germanium-I, Pt_Ge defect, neutral defects at 1e20 cm⁻³; HSE06 (partly with r2SCAN force constants) + T-matrix and Boltzmann transport (remark: the same calculation in r2SCAN missed its lab check; rough, as its electronic state depends on the k-points; rough, as an atom is too loosely held to be harmonic; the force constants are rough); average inverse relaxation time for phonon-defect scattering at 0.5 THz (force-constant change ΔK only) 94 ns⁻¹; average inverse relaxation time for phonon-defect scattering at 1 THz (force-constant change ΔK only) 28 ns⁻¹; average inverse relaxation time for phonon-defect scattering at 1.5 THz (force-constant change ΔK only) 23 ns⁻¹; average inverse relaxation time for phonon-defect scattering at 2 THz (force-constant change ΔK only) 43 ns⁻¹; average inverse relaxation time for phonon-defect scattering at 3 THz (force-constant change ΔK only) 73 ns⁻¹; average inverse relaxation time for phonon-defect scattering at 4 THz (force-constant change ΔK only) 19 ns⁻¹
amorphous Ga-Zn-O with Ga:Zn = 1:2, Zn atom (neighbours O at 1.87, 1.93 and 1.94 Å; nearest metal Ga at 2.79 Å; 1.6 Å from the defect) at an O vacancy (charge +1; the missing O was bonded to 1 Ga and 2 Zn; nearest metals Zn at 1.6 Å, Ga at 1.8 Å, Zn at 2.4 Å, Ga at 3.2 Å and Zn at 3.4 Å); HSE06 on r2SCAN geometries (remark: a learned potential made the glass; this form is never the stable one in HSE06); site-projected s spin magnetisation (PAW sphere) 0.024 electrons; on-site p spin magnetisation within the PAW radius 0.047 electrons; d-orbital spin population in the atom's PAW sphere 0.016 electrons
polar orthorhombic (Pca21) HfO2 with Ga on 12.5% of the cation sites and Nb on 12.5% of the cation sites, stress-free, one quasi-random Hf24Ga4Nb4O64 cell, single domain, axis 1 the long one and 3 along the polarization as counted from fluorite; LDA (remark: not checked against measurements); stiffness matrix element C11 325 GPa; stiffness matrix element C22 375 GPa; stiffness matrix element C33 389 GPa; stiffness matrix element C23 132 GPa; stiffness matrix element C13 97 GPa; stiffness matrix element C12 120 GPa
(100)-oriented β-ZrF4 surface, reaction Zr* + 4 F* + 2 SiI4(g) → Zr vacancy + ZrF2I2(g) + 2 SiFI3(g) at a top Zr atom (originally bonded to 6 F), periodic surface cell, 1.54 nm² in area; RPBE//r2SCAN+rVV10 (remark: r2SCAN+rVV10 missed its lab check on which materials etch); net reaction energy per atom removed 0.40 eV
SiBr2Cl2* on tetragonal MoSi2(110) (Mo/Si termination); rev-vdW-DF2; vibrational zero-point energy change accompanying adsorption -0.02 eV; q_Bader(ads) -0.85 e; change in work function due to adsorption of one adsorbate per 1.25 nm² 0.60 eV; ω_max of the adsorbate (harmonic) 494 cm-1
amorphous In-Ga-Zn oxide (In:Ga:Zn = 2:1:1), Zn atom (neighbours O at 1.90, 1.91, 1.92 and 2.11 Å; nearest metal Zn at 2.89 Å), defect-free, quenched sample 7; LAK ΔSCF on r2SCAN geometries (remark: not checked against measurements; a learned potential made the glass); Zn 2p binding energy relative to the average for zinc in the defect-free film -0.20 eV
appearance of Ir⁺ from gas-phase IrF under electron impact (co-products: F + 2 e⁻); PBE0-D3(BJ)//ωB97X-D3(BJ) (remark: not checked against measurements; includes a large, rough spin-orbit shift; a ground state's spin is unsure); 0 K thermochemical limit for the reaction 12.80 eV
melt-quenched amorphous InGaZnO4 (quench rate 270 K/ps), O atom (bonded to 2 In and 1 Ga; 3.66 Å from the defect) at an O vacancy (charge +2; the missing O was bonded to 1 In, 1 Ga and 1 Zn; nearest metals Zn at 2.0 Å, In at 2.3 Å, Ga at 2.5 Å, Zn at 3.1 Å and In at 3.3 Å); r2SCAN (remark: not checked against measurements; a learned potential made the glass; without the cell's charged background, about 0.2 eV higher per unit of positive charge; with the core hole its sign may differ); initial-state oxygen 1s core-electron binding energy minus its mean value in the film without defects 0.01 eV; initial-state contribution to the O 1s binding energy shift, referenced to the same atom with no defect present -0.03 eV
second intermediate in the aqueous cleavage of the B-O bond of B(OH)2-OSi(OH)3 (a cluster model of borosilicate glass) by two HF, 3 further explicit waters, etchant at 1 mol/L, its parts already together, associative path; at this point: adduct; B3LYP-D4/C-PCM; boron–oxygen separation along the bond to the leaving group 1.424 Å; d(B–F) of the new bond 1.407 Å; angle between the newly bound group and the leaving group at the reaction center 111 deg
bare RuAl(110), surface Ru atom (bonded to 6 Al and 4 Ru, and to I of the adsorbate; 0.1 Å above the adsorbate-free surface's top heavy atom; one of 2 alike) beside intact adsorbed HI, coverage 1.00 per nm²; RPBE ΔSCF on r2SCAN+rVV10 geometries (remark: its lab check passed, but had no case like this; its calibration, in a metal, may not carry over; at best metastable, as a reacted form is lower); Ru 3d5/2 core-level binding energy (CLBE, Fermi-level reference, aligned to one measured peak) 278.68 eV
a shorted capacitor of tetragonal (P4mm) PbTiO3 (001) between TiN(001) electrodes, 16 cation planes thick, ending in TiO2 below and PbO above, rock-salt TiN strained to fit the film, abrupt single-domain model, polarized away from the top interface; RPBE on r2SCAN+rVV10 geometries (remark: not checked against measurements; the electrode is strained by up to 8.1%; sensitive to the k-mesh; carriers spilled into the film in r2SCAN+rVV10, so barriers and fields reflect a pinned band edge, not the interface); out-of-plane electric field in the film (negative when opposite to the polarization) -0.7 MV/cm
germanium-doped tetragonal Hf0.5Zr0.5O2 (P42/nmc) with 3.12% of cation sites taken by Ge and 1.56% of O sites empty without charge compensation, σ = 0, single SQS configuration, Zr16Hf15GeO63; HSE06 on r2SCAN+rVV10 geometries (remark: not checked against measurements; the tetragonal cell is distorted, and is tetragonal only on average); calculated band gap E_g (counting any defect levels) 3.95 eV
wurtzite AlN with a nitrogen vacancy at a 180° domain wall on the (21-30) plane, defect of charge +1, one per 82 Å² of domain wall, +2% biaxial strain at right angles to the polar axis, IDB* advancing by moving its pre-existing kinks (one every 2½ cells); r2SCAN on r2SCAN+rVV10 geometries (remark: not checked against measurements); E_b of the pristine domain wall (same wall area) 0.843 eV
butanal adsorbed on amorphous SiO2 with 4.1 Si-CH3 per nm², associative (non-dissociative) adsorption at 0.69 nm⁻²; r2SCAN+rVV10 (remark: not checked against measurements; one small patch, and a learned potential made the glass; at best metastable, as a reacted form is lower in r2SCAN+rVV10); E_ads (negative for stable adsorption) -0.55 eV
gaseous SiF(OMe), name: fluoro(methoxo)silicon; r2SCAN-D4//ωB97X-D3(BJ) (remark: not checked against measurements; the ion is at best metastable); AEA 0.17 eV; first VDE of the corresponding monoanion 0.53 eV
gas-phase reaction Rh(acac)3 + NH3 → Rh(NH2)(acac)2 + Hacac, acac: acetylacetonato; ωB97M(2)//PBE0-D3(BJ) (remark: not checked against measurements); reaction enthalpy at 298 K 157.0 kJ mol⁻¹
a-Si3N4 with 4.3 NH2/nm² and 4.3 NH/nm², reaction N-H* + RuCpEt(CO)2 → N-RuEt(CO)2* + CpH (RuCpEt(CO)2 = dicarbonyl(cyclopentadienyl)(ethyl)ruthenium), 1.16 nm² supercell, gas pressure 10 Pa; transition-state theory on optB88-vdW//r2SCAN+rVV10 (remark: r2SCAN+rVV10 missed its lab check on sticking probabilities; a higher saddle may lie on the way; its edge-sharing tetrahedra may be unusually reactive; one patch of a glass that a learned potential made; the slab has a lower form); base-10 logarithm of the per-site net rate in s⁻¹ at 150 °C, assuming no competing reactions -8.5; base-10 logarithm of the per-site net rate in s⁻¹ at 250 °C, assuming no competing reactions -7.2; base-10 logarithm of the per-site net rate in s⁻¹ at 350 °C, assuming no competing reactions -6.3; base-10 logarithm of the per-site net rate in s⁻¹ at 450 °C, assuming no competing reactions -5.7
Si0.5Ge0.5(100)-(2×1):H (1 H per dimer atom), reaction Si2H6 → SiH2(SiH3)* + H* (opening one of the surface's Si-Ge bonds), 1.22 nm² supercell, gas pressure 10 Pa; transition-state theory on optB88-vdW//r2SCAN+rVV10 (remark: r2SCAN+rVV10 missed its lab check on sticking probabilities; one random arrangement of the alloy; with estimated vibrations); activation energy of the reaction from the adsorbed state, from the local Arrhenius slope at 250 °C 1.86 eV; log k (base 10, k in s⁻¹) for the surface reaction from the adsorbed state at 250 °C -5.1; log10 of the rate constant of the reverse reaction in s⁻¹ at 250 °C -5.5; log10 of the reaction probability per impingement at T = 250 °C -17.3
gaseous TiCl3Br, name: bromotrichlorotitanium; ωB97X-D3(BJ); zero point energy (ZPE) 0.152 eV; lowest vibrational frequency in the harmonic approximation 102 cm-1; highest harmonic frequency ω_max 522 cm-1
gaseous ZrH2F2⁺, doublet, rearranged, cation of: difluorodihydridozirconium; ωB97X-D3(BJ); Zr partial atomic charge (Hirshfeld) 1.23 e; least positive hydrogen partial atomic charge (Hirshfeld) 0.09 e; highest Hirshfeld charge on any H atom 0.10 e; q_Hirshfeld per F atom -0.21 e; Zr Hirshfeld spin population 0.89; Hirshfeld spin population on each H atom 0.04
gas-phase dissociative electron attachment e⁻ + SiMe3(OPh) → SiMe3 + OPh⁻; r2SCAN-D4//ωB97X-D3(BJ) (remark: not checked against measurements); 0 K thermochemical limit for the reaction 1.87 eV
P42/nmc tetragonal Hf0.5Zr0.5O2, Cr on 12.5% of cation sites, compensating O vacancies on 3.12% of O sites, σ = 0, single SQS configuration, Hf14Zr14Cr4O62; r2SCAN+rVV10 (remark: the tetragonal cell is distorted, and is tetragonal only on average); O effective coordination number 3.3; average length of bonds to O 2.118 Å
OH- and H-passivated Si(100)-2×1 (one of each per dimer, OH lining one side of the row and H the other), reacted CO (inserted into a surface Si-Si bond), coverage = 0.85/nm2; r2SCAN on r2SCAN+rVV10 geometries (remark: other products may be lower); vacuum-level shift upon adsorption (vs. the adsorbate-free surface) 0.34 eV
a-Al2O3 with an OH site density of 7.2 sites/nm², reaction Mo(CO)6 → Mo(CO)5* + CO at a full inhibitor layer of benzenethiol (bound by PhSH + OH* → C6H5S* + H2O; 2.7 per nm²), less one molecule per cell,, 1.11 nm² of surface per supercell; ωB97M-V//r2SCAN+rVV10 (remark: not checked against measurements; one patch of a glass that a learned potential made; the slab has a lower form); transition-state energy relative to the separated reactants 0.79 eV; reaction barrier from the adsorbed state 1.51 eV; reaction energy before product desorption, relative to the separated reactants 0.42 eV; ΔE, separated reactants → separated products 0.44 eV
C54 titanium digermanide, r²SCAN geometry, a < b < c setting; r2SCAN+SOC; G/A (ballistic) across (111) 0.539 ×10¹⁵ S/m²
Ti2CN (I41/amd), Mo migration by the vacancy mechanism, an ordered alloy, on Ti's site, paired with a vacancy of Ti; RPBE on r2SCAN geometries (remark: not checked against measurements; activation energies built on it missed their lab check); migration energy along [100] 4.40 eV; upper bound on the migration barrier for three-dimensional diffusion 4.83 eV; peak energy of the highest impurity–vacancy exchange step, measured from the most strongly bound impurity–vacancy pair 4.40 eV
InP (F-43m) with Mg on 3.7% of the In sites (7.3×10²⁰ cm⁻³), periodic array of neutral dopants, at the undoped r2SCAN+rVV10 lattice, no spin-orbit coupling; HSE06 on r2SCAN geometries (remark: not checked against measurements); E_VBM − E_F (pristine host, rigid bands, equal hole concentration) 0.204 eV; g(E_F) of the undoped host in the rigid-band model at equal hole concentration 5.5e+21 per eV per cm³
interstitial Na in organosilicate glass (SiCOH) with a methyl-to-Si ratio of 1, for q = 0, averaged over cells with only the lowest-energy site of each counted; r2SCAN (remark: the glass is a bond-switching model); Bader charge on the Na atom 0.44 e; net spin magnetization 1 Bohr magnetons
the gas-phase protolysis TaF5 + (CH3)2NNH2 → Ta(CH3N(CH3)NH)F4 + HF; ωB97M-V//ωB97X-D3(BJ) (remark: this method missed its lab check on activation energies; the saddle lies below the separated products); activation enthalpy at 298 K relative to the separated reactants on the singlet surface -2.6 kJ mol⁻¹
Ge-H scission by F⁻(aq) (SiGe model cluster: Ge(SiH3)F2-H), associative attack at 1 molar etchant, with 3 more water molecules included explicitly; ωB97M-V/SMD//B3LYP-D4 (remark: this method missed its lab check); reactant complex (RC) electronic energy relative to infinitely separated reactants -29.3 kJ mol⁻¹; ΔE_el(separated reactants → intermediate adduct) -67.8 kJ mol⁻¹; electronic energy of the second transition state relative to the separated reactants (Ge-O forms, Ge-H breaks and 3 H transfers) 74.9 kJ/mol; ΔE_el(separated reactants → product complex) -75.6 kJ mol⁻¹
4H-SiC (P63mc), interstitial C next to interstitial O, 4H polytype, charge -1, spin 1/2, about Cs symmetry, nucleus: C with 4 Si at 1.84 to 1.91 Å, 2.74 Å from the atom with the most spin, mean of 2 alike; HSE06; isotropic HFCC for ¹³C 30.4 MHz; axial component b of the carbon-13 hyperfine tensor (A∥ = a + 2b) 2.69 MHz; net spin within the atom's Voronoi cell 0.029 electrons; l = 0 projected spin population in the atom's PAW sphere 0.004 electrons; spin-up minus spin-down p occupation in the atom's PAW sphere 0.013 electrons
addition reaction WO2Cl2 + SiH2Cl2 → WO(SiH2ClO)Cl3 in the gas phase; CCSD(T)//ωB97X-D3(BJ) (remark: not checked against measurements); enthalpy of reaction at 298 K -52.3 kJ mol⁻¹